At the PBEsol level, a Li2N2Sn(10-11) slab [P-3m1] (7.6 Å thick layer) shows an ionization energy of 3.93 eV.
At the HSE06 level, an ordered In0.4Ga0.6As(010) slab [Cm] (6.2 Å thick layer) shows an ionization energy of 5.38 eV.